{"formula": "delafossite YCuO2", "sg": "R-3m", "case": "interstitial O", "xc": "HSE06", "(0/-) thermodynamic transition level above the valence band edge [eV]": 1.91, "(0/-) thermodynamic transition level below the conduction band edge [eV]": 2.00, "(-/2-) thermodynamic transition level above the valence band edge [eV]": 2.57, "(-/2-) thermodynamic transition level below the conduction band edge [eV]": 1.34}
{"formula": "cubic Sc2O3", "sg": "Ia-3", "case": "N incorporated on the O sublattice adjacent to N incorporated on the O sublattice", "xc": "r²SCAN", "pair binding energy for N_O^• + N_O^•• → (N_O-N_O)^••• (energy released on pairing) [eV]": 3.85, "pair binding energy for N_O^× + N_O^•• → (N_O-N_O)^•• (energy released on pairing) [eV]": 3.83, "pair binding energy for N_O^× + N_O^• → (N_O-N_O)^• (energy released on pairing) [eV]": 2.92, "pair binding energy for N_O′ + N_O′ → (N_O-N_O)′′ (energy released on pairing) [eV]": -0.26}
{"formula": "Sc3GaN", "sg": "Pm-3m", "case": "(100) surface, outermost layer ScGa, subsurface Sc2N", "xc": "r²SCAN", "work function [eV]": 3.26}
{"formula": "Hf6NiSb2", "sg": "P-62m", "case": "neutral missing Sb atom, Sb-rich", "xc": "r²SCAN", "ΔEf [eV]": 4.39}
{"formula": "CaIn2S4", "sg": "Cccm", "case": "In antisite on the S site, site 8l at 0.21 0.93 0, in the growth that favours it most", "xc": "r²SCAN with HSE06 band edges", "remark": "further charges may be stable", "formation energy (EF = Eg/2) [eV]": 2.18}
{"formula": "zinc-blende ZnTe", "case": "Sb_i diffusion, q = +1", "xc": "RPA+ on r²SCAN's orbitals", "remark": "this method missed its lab check", "migration barrier in all three dimensions [eV]": 0.73}
{"formula": "α-rhombohedral B", "case": "substitutional C atom, site 18h at 0.12 0.88 0.39, in the growth that favours it most", "xc": "r²SCAN with HSE06 band edges", "remark": "further charges may be stable", "defect formation energy at the valence band maximum (q = +1) [eV]": 1.18, "defect formation energy at the valence band maximum (q = 0) [eV]": 2.95}
{"formula": "t-LaNbO4", "case": "La antisite on the Nb site", "xc": "DD-RSH-CAM", "(0/2-) thermodynamic transition level above the valence band edge [eV]": 2.27, "(0/2-) thermodynamic transition level below the conduction band edge [eV]": 4.78}